First-principles data

| Formula | Space group | Method | Remark | Enthalpy of formation [eV/atom] |
|---|---|---|---|---|
| cubic Mg4La4CdHg3In4 | No. 215 | r2SCAN+SOC | - | -0.50 |
| rhombohedral BaAgF6 | No. 166 | PET-MAD-S 1.6 (machine-learned potential) | - | -2.25 |
| rhombohedral IrCo2Ni2Al5 | No. 160 | HSE06 | doubtful: it includes the strain energy of another functional's geometry | -0.79 |
| orthorhombic TaNbMn | No. 74 | r²SCAN | doubtful: it includes the strain energy of another functional's geometry | 0.09 |